Computed values

At the r2SCAN+rVV10 on rescaled rev-vdW-DF2 geometries level, N diffusion toward the bulk at the Ru(10-11) surface (θ_N = 10.6 nm⁻² (7 atoms/cell), least-bound atom, IS: lowest subsurface minimum at depth ≤ 2.15 Å, FS: lowest minimum at depth 2.15–4.3 Å, rest of the adlayer still adsorbed) (remark: not checked against measurements) shows an effective barrier for the overall process, ZPE not included of 1.45 eV.

At the rev-vdW-DF2 level, O diffusing outward at the Pd(111) surface (adsorbed oxygen at 5.0 atoms per nm² (3 per cell), only the most loosely bound atom below the surface, moving from its most favorable site between 2.15 and 4.3 Å deep to the most favorable one at most 2.15 Å deep) (remark: not checked against measurements) shows an effective barrier for the overall process, ZPE not included of 0.98 eV, a zero-point energy (ZPE) contribution to the activation barrier of -0.02 eV and a pre-exponential factor at 300 °C of 7e+12 s⁻¹.

At the r2SCAN+rVV10 on rescaled rev-vdW-DF2 geometries level, H diffusing outward at the Rh(100) surface (adsorbed hydrogen at 15.5 atoms per nm² (9 per cell), only the most loosely bound atom below the surface, moving from its most favorable site between 2.15 and 4.3 Å deep to the most favorable one at most 2.15 Å deep) (remark: not checked against measurements) shows an effective barrier for the overall process, ZPE not included of 0.46 eV.

According to ωB97M-V//r2SCAN+rVV10, the ligand transfer F* + Ga(CH3)3 → CH3* + GaF(CH3)2, which hands CH3 to a top Zr atom (originally bonded to 6 F) on β-ZrF4(100) (1.54 nm² cell) (remark: r2SCAN+rVV10 missed its lab check on barriers; a higher saddle may lie on the way; a lower path may exist; a more strongly bound state lies off this path) has an effective activation energy Ea,eff (largest uphill climb from any state to a later one, desorption included) of 2.01 eV.